a-Ga-Zn-O (cation ratio Ga:Zn = 1:5), O atom (neighbours Zn at 1.96 Å (which has 4 O), Zn at 2.03 Å (4 O), Zn at 2.05 Å (4 O), Zn at 2.10 Å (4 O)), sample 2, generated by quenching, no defect introduced
functional: r²SCAN
remark: not checked against measurements; a learned potential made the glass
initial-state O 1s binding-energy shift (relative to its element's mean in the defect-free film): 0.01 eV

clean molybdenum (110) surface, reaction [C5H13O2Si]* + Mo(NtBu)2(NMe2)2 → NMe2* + [C5H13O2Si]Mo(NtBu)2(NMe2)* (Mo(NtBu)2(NMe2)2 = bis(tert-butylimido)bis(dimethylamido)molybdenum) at a full inhibitor layer of trimethoxy(propyl)silane (bound by Si(nPr)(OMe)3 → SiC5H13O2* + CH2O* + ½ H2; 2.0 per nm²), 10 Pa gas pressure, 1.54 nm² cell
functional: transition-state theory on optB88-vdW//r2SCAN+rVV10
remark: not checked against measurements; from a constrained structure, not a true saddle; with estimated vibrations
log10 of the rate constant of the reaction from the adsorbed state in s⁻¹ (250 °C): -18.6

vacancy-compensated Sr-doped ZrO2 (monoclinic, P21/c) with 3.12% Sr on cation sites and 1.56% vacancies on O sites, no applied stress, one SQS realization with cell contents Zr31SrO63
functional: r2SCAN+rVV10
remark: not checked against measurements
energy relative to the polar Pca21 phase: -22.3 meV per formula unit

the fcc Ir(111) / 4 atomic planes of hcp Re(0001) / fcc Ir(111) junction, listed from the bottom up, strained by up to 1%, close-packed rows parallel, the two leads aligned
functional: RPBE
remark: the same calculation in r2SCAN missed its lab check; an idealized interface
work of adhesion (between the Re and the upper Ir): 5.28 J/m²